Ir(PF3)2⁺ → Ir(PF3)⁺ + PF3 (gas phase)
functional: ωB97M-V//ωB97X-D3(BJ)
remark: not checked against measurements; far from the other functionals; includes a large, rough spin-orbit shift
0 K dissociation energy: 2.03 eV

gas-phase dissociation n-C4H10⁺ → nBu + H⁺, parent molecule: butane
functional: ωB97M-V//ωB97X-D3(BJ)
remark: not checked against measurements
0 K dissociation energy: 7.60 eV

Mo(C2H4)(CO)2⁺ → Mo(C2H4)(CO)⁺ + CO (gas phase)
functional: ωB97M-V//ωB97X-D3(BJ)
remark: not checked against measurements; a ground state's spin is unsure
0 K dissociation energy: 1.21 eV

gas-phase dissociation SeF6⁺ (in loosely held pieces) → SeF5 + F⁺
functional: ωB97M-V//ωB97X-D3(BJ)
remark: not checked against measurements
0 K dissociation energy: 6.77 eV

gas-phase dissociation Mo(CNMe)⁻ → Mo + CNMe⁻ (as loosely held pieces), CNMe: methyl isocyanide
functional: ωB97M-V//ωB97X-D3(BJ)
remark: not checked against measurements; spin-contaminated
0 K dissociation energy: 1.54 eV

dissociation of InCl2Br⁻ into InClBr⁻ and Cl in the gas phase
functional: ωB97M-V//ωB97X-D3(BJ)
remark: not checked against measurements
0 K dissociation energy: 2.80 eV

the gas-phase dissociation B(SiH3)Cl2⁻ → B(SiH3)Cl⁻ + Cl
functional: ωB97M-V//ωB97X-D3(BJ)
remark: not checked against measurements; a ground state's spin is unsure
0 K dissociation energy: 5.03 eV

gas-phase dissociation Si(tBu)F2⁺ → SiF2⁺ + tBu
functional: ωB97M-V//ωB97X-D3(BJ)
remark: not checked against measurements
0 K dissociation energy: 4.85 eV

the gas-phase dissociation HO2⁺ → OH⁺ + O, parent molecule: hydroperoxyl radical
functional: ωB97M-V//ωB97X-D3(BJ)
remark: not checked against measurements
0 K dissociation energy: 4.62 eV

the gas-phase dissociation Ti(iPr)(OMe)3⁺ → Ti(iPr)(OMe)2 + OCH3⁺ (rearranged)
functional: ωB97M-V//ωB97X-D3(BJ)
remark: not checked against measurements
0 K dissociation energy: 4.14 eV

Ta(OH)2⁺ → Ta(OH)⁺ + OH (gas phase)
functional: ωB97M-V//ωB97X-D3(BJ)
remark: not checked against measurements; a ground state's spin is unsure
0 K dissociation energy: 5.72 eV

dissociation of AlBrI2⁻ into AlBrI and I⁻ in the gas phase
functional: ωB97M-V//ωB97X-D3(BJ)
remark: not checked against measurements
0 K dissociation energy: 2.03 eV